DFT results

HSE06 predicts that substitutional magnesium on the gallium site next to a hydrogen interstitial (Mg_Ga–Hᵢ) in GaAs (net spin moment: 1 μB for charge -1, 0 μB for charge -2, metastable defect configuration for charge -1) (remark: one charge is never the lowest (negative U); the pair isn't bound at some charges; depends on the cell's size) has a mass-weighted structural difference ΔQ = (Σ mi ΔR_i²)^½ between charge states -1 and -2 of 2.45 amu^½ Å and a maximum displacement of any atom between the q = -1 and q = -2 geometries of 0.14 angstrom.